AM05 predicts that rhombohedral GaInAsSb [R3m, #160] has a volume of 29 Å^3/atom. DFT (r2SCAN) predicts that a two-dimensional (2D) nanosheet of Bi2InSbTe6 has an electron effective mass of 0.33 m₀. rVV10 gives trigonal NbZr2W3N6 [P3m1, #156] a DOS within ~0.4 eV of EF of 0.481 states/eV per atom. PBE0@PBE predicts that a two-dimensional (2D) nanosheet of HfZrS4 (strained +1.5% along both in-plane axes) has an E_vac − E_VBM of 7.4 eV.